Within HSE06, La₃BiO₄Br₄ (#25) is found to have a calculated minimum vertical gap between the valence and conduction bands of 4.64 eV, a calculated band gap including spin-orbit coupling of 3.81 eV and a calculated lowest direct bandgap including spin-orbit interaction of 3.98 eV.

TlNiSO₄ (#11) was studied in r²SCAN+U, where its net spin moment equals 0.0 Bohr magnetons per atom.

Hf₅MoRu₄ (#123) was studied in r2SCAN, where its real dielectric function ε_1(633 nm) equals 3.8 and its ε_2 at 633 nm equals 26.

Within r²SCAN+rVV10, C₁₈H₃₀CoN₈O₁₀ (#2) is found to have a formation energy from the elements of -0.4 eV/atom.